First-principles data

r2SCAN+rVV10 gives a single Pd adatom on free-standing pristine monolayer 1H-MoS2 under 6% biaxial tensile strain (where the atom settles on the sheet) a Bader charge of Pd of 0.23 e, a Hirshfeld spin population of Pd, N↑ − N↓ of 0.00 Bohr magnetons, a total spin moment of the cell of 0 Bohr magnetons, a d_min(Pd–S) of 2.35 Å and a d_min(Pd–Mo) of 2.68 Å.